DFT results

Crystal	System	Theory	Remark	Arsenic-75 quadrupolar coupling constant C$_{Q}$ [MHz]	Atomic spin population (Voronoi partitioning) [electrons]
cubic GaAs	Os incorporated on the Ga sublattice, charge 0, spin 1/2, about C3v symmetry, nucleus: As with 1 Os at 2.38 Å and 3 Ga at 2.46 to 2.49 Å, 2.38 Å from the atom with the most spin, mean of 3 alike	DD-PBE0 on HSE06 geometries	sensitive to the k-mesh	-22.0	0.024